First-principles data

Formula & Symmetry & Functional & Result \\
\hline
Ti$_{3}$Sn & I4/mmm & DFT (r2SCAN) & D(E$_{F}$) with spin-orbit interaction 0.65 per eV per atom \\
BaCu$_{3}$Ge$_{2}$ & C2/m & DFT (r2SCAN) & unscreened Drude plasma frequency ħω_p 4.12 eV; minimum unscreened ħω_p over polarizations 2.34 eV; lowest plasmon excitation energy 12.24 eV; negative of the ratio of the real to the imaginary part of the permittivity at 633 nm 0.15; solar-weighted absorptance of an optically thick sample 44 %; light transmittance τ$_{v}$ of a 10 nm layer 32 % \\
Ti$_{2}$RhAu & P4/mmm & DFT (r2SCAN) & D(E$_{F}$) with spin-orbit interaction 0.79 per eV per atom \\
Na$_{3}$TiV$_{2}$Te$_{6}$ & C2/m & hybrid DFT (HSE06) & calculated energy band gap 0.30 eV \\